Computed values

PBEsol ΔSCF on r²SCAN+rVV10 geometries predicts that a surface Pd atom (bonded to 12 Pd; 2.2 Å below the surface's top heavy atom; one of 16 alike) of bare Pd(111) surface has an E_B(Pd 3d5/2) (E_F = 0, calibrated to one experimental line) of 335.03 eV and a Pd 3d5/2 BE shift from the substrate signal of -0.06 eV.